Calculated properties

- alpha-Hg2MoO4 (C2/c): r²SCAN+D4 magnetization M 0.00 μB per atom
- ZnHf(BO3)2 (P312), no spin: r²SCAN+rVV10 D_calc 6.06 g/cm³, cohesive energy per atom 6.56 eV per atom
- BiISr (I4/mmm, No. 139): r²SCAN+rVV10 D_calc 6.66 g/cm³, decomposition energy (negative if stable) -28 meV/atom, cohesive energy per atom 3.33 eV per atom, electronic DOS g(E_F) 0.18 per eV per atom
- F2HNa2Rb (I-4m2, No. 119): r2SCAN E_form -1.98 eV per atom
- CsLuO2 (Ima2, No. 46): HSE06 calculated min. direct gap 4.59 eV
- germanium(II) chloride (GeCl2) (C2/c, No. 15): rev-vdW-DF2 mean atomic volume 28.1 A^3/atom
- TiBeB4 (Immm): r2SCAN E_form -0.37 eV per atom
- AsCs (P63/mmc, No. 194): r2SCAN magnetization M 0.00 μB per atom
- ordered Mg0.5Cd0.5SiSe3 (C2, No. 5): r²SCAN with independent particles and HSE06's gap high-frequency dielectric constant ε_∞ in the independent-particle approximation 5.46, Abbe value 13.9, spread in the absorption edge across light polarizations 0.20 eV, maximum theoretical power conversion efficiency (PCE) of a solar absorber layer 500 nm thick 1.3 %, optical absorption coefficient α at 589 nm 0.00 per μm
- C2SnTi3 (R3m, No. 160): r2SCAN mean atomic volume 13.3 A^3/atom
- AsPtSr (P63/mmc, No. 194), wavelength: 633, thickness: 10: PBEsol, for the best-conducting or the mean polarisation lowest plasmon energy for the electric field along the most conductive direction or averaged over directions 3.12 eV
- lambda-tantalum(V) oxide: the Bethe-Salpeter equation (on r²SCAN's bands) BSE binding energy of the lowest singlet exciton 0.274 eV, energy of the first non-dark singlet exciton relative to the lowest singlet 274 meV, E(S_1) − E(T_1) 2.6 meV